[MACE-MPA-0 (machine-learned potential)] RbInAs (C2/m): cell volume per atom = 34.1 A^3/atom
[r²SCAN] Ti4CuAl (P4/mmm), -0.75% isotropic strain within the (110) plane: ε⊥ (normal to the (110) plane) = 0.799 %
[PET-OMat-S (machine-learned potential)] CoAu4Ni2Cu (P4mm): bulk modulus B = 153 GPa
[HSE] Cr3FeS4 (I-42m): calculated bandgap = 0.00 eV
[HSE] RbAsCl4 (C2): calculated Eg (direct) = 4.184 eV
[DFT-LDA] TiPt2S2Se4 (P3m1): density of electronic states g(E) within roughly 0.2 eV on either side of the Fermi level = 0.210 states/eV per atom
[r2SCAN+D3(BJ)] GaAl3P2Sb2 (Amm2): formation energy = -0.37 eV/atom
[SevenNet-0+D3(BJ) (machine-learned potential)] Cu2In2SiGeSe8 (C2): formation energy = -0.38 eV/atom
[r2SCAN+D3(BJ)] Ag2SnSbSe4 (P2/m), -3.6% biaxial strain in the (001) plane: density of electronic states g(E) within roughly 0.2 eV on either side of the Fermi level = 0.191 states/eV per atom
[GGA-PBEsol] Ni10HgAu (C2/m): min. Au–1NN distance = 2.553 Å, maximum distance from Au to its first-shell neighbors = 2.602 Å
[MACE-MPA-0 (machine-learned potential)] W2Mo3Ni (Cm) (remark: without LO-TO splitting): top zone-centre optical mode = 182 cm⁻¹
[GGA-PBEsol] Ba2PtCuAl4 (Amm2): density of electronic states g(E) within roughly 0.2 eV on either side of the Fermi level = 0.533 states/eV per atom, modulus of rigidity (Hill average) = 30.22 GPa, Young's modulus (Voigt–Reuss–Hill average) = 76.52 GPa, isotropic Poisson ratio (VRH) = 0.266, vL (polycrystal) = 4.068 km s⁻¹, S-wave velocity of the polycrystalline material = 2.297 km s⁻¹
[r²SCAN] Mg3SnPb2As3Sb3 (Cm): ⟨d⟩ from the Mg site to its 4 NNs = 2.705 Å
[DFT-LDA] C2H8MnN2O4Te2 (P21/c), under 8 GPa pressure: calculated bandgap = 0.82 eV
[r2SCAN+D3(BJ)] Ta2WSnS8 (Cm), at 2 GPa: cell volume per atom = 19.1 A^3/atom
[BLYP] Fe5Si (P-62m), +0.5% isotropic strain within the (0001) plane (remark: doubtful): E(ε) − E(0) = 0.650 meV atom⁻¹, average in-plane stress (tensile positive) = 1.263 GPa